DFT-r2SCAN run on Tl2IrF6 (No. 139) finished: avg. Bader charge (Tl) = 0.92 e, avg. Bader charge (Ir) = 2.10 e, avg. Bader charge (F) = -0.66 e
DFT-r2SCAN run on ZnGa5Bi (No. 123) finished: avg. Bader charge (Zn) = 0.11 e, avg. Bader charge (Ga) = -0.03 e, avg. Bader charge (Bi) = 0.05 e
r2SCAN+U run on Na3Fe(CO3)(PO4) (P21/m) finished: avg. Bader charge (Na) = 0.89 e, avg. Bader charge (Fe) = 1.51 e, avg. Bader charge (C) = 2.33 e, avg. Bader charge (P) = 3.87 e, avg. Bader charge (O) = -1.48 e
DFT-r2SCAN run on SrPd4Ga2Al (No. 166) finished: avg. Bader charge (Sr) = 1.39 e, avg. Bader charge (Pd) = -1.01 e, avg. Bader charge (Ga) = 0.36 e, avg. Bader charge (Al) = 1.94 e
r2SCAN+U run on trivanadium heptaoxide (No. 139) finished: avg. Bader charge (V) = 2.32 e, avg. Bader charge (O) = -0.99 e
DFT-r2SCAN run on Ta2NbSe4 (No. 12) finished: avg. Bader charge (Ta) = 1.31 e, avg. Bader charge (Nb) = 1.35 e, avg. Bader charge (Se) = -0.99 e
DFT-r2SCAN run on AgAuSn4 (P2/m) finished: avg. Bader charge (Ag) = -0.39 e, avg. Bader charge (Au) = -0.94 e, avg. Bader charge (Sn) = 0.33 e
r2SCAN+rVV10 run on PbHCl3 (No. 2) finished: avg. Bader charge (Pb) = 1.32 e, avg. Bader charge (H) = 0.39 e, avg. Bader charge (Cl) = -0.57 e
DFT-r2SCAN run on Ca2Au3Sn2 (No. 166) finished: avg. Bader charge (Ca) = 1.42 e, avg. Bader charge (Au) = -1.03 e, avg. Bader charge (Sn) = 0.12 e
DFT-r2SCAN run on MgZrPdAg (F-43m) finished: avg. Bader charge (Mg) = 1.56 e, avg. Bader charge (Zr) = 1.58 e, avg. Bader charge (Pd) = -1.80 e, avg. Bader charge (Ag) = -1.34 e
DFT-r2SCAN run on ScRhPt6 (P4/mmm) finished: avg. Bader charge (Sc) = 1.71 e, avg. Bader charge (Rh) = 0.30 e, avg. Bader charge (Pt) = -0.34 e
DFT-r2SCAN run on MgAg6Zn5 (Immm) finished: avg. Bader charge (Mg) = 1.59 e, avg. Bader charge (Ag) = -0.47 e, avg. Bader charge (Zn) = 0.25 e
r2SCAN+rVV10 run on C12H30N2O14 (P-1) finished: avg. Bader charge (C) = 0.49 e, avg. Bader charge (H) = 0.17 e, avg. Bader charge (O) = -0.90 e, avg. Bader charge (N) = 0.90 e
DFT-r2SCAN run on WMoBeB (Amm2) finished: avg. Bader charge (W) = 0.35 e, avg. Bader charge (Mo) = 0.07 e, avg. Bader charge (Be) = 1.34 e, avg. Bader charge (B) = -1.76 e
r2SCAN+U run on Na2BiMoF8 (No. 10) finished: avg. Bader charge (Na) = 0.91 e, avg. Bader charge (Bi) = 2.27 e, avg. Bader charge (Mo) = 2.18 e, avg. Bader charge (F) = -0.79 e
DFT-r2SCAN run on Zr3CoIr2Ga2Al (No. 38) finished: avg. Bader charge (Zr) = 1.64 e, avg. Bader charge (Co) = -1.49 e, avg. Bader charge (Ir) = -2.26 e, avg. Bader charge (Ga) = -0.17 e, avg. Bader charge (Al) = 1.41 e